How well do first-principles methods describe LiH2PO3 (Pna21)?

Density. Calculations give 2.03 g/cm³ with r2SCAN. Measurements give 2.02 g/cm³ (single crystal).